* RuCo4InGa2 (I4/mmm): r²SCAN magnetic moment 0.42 μB per atom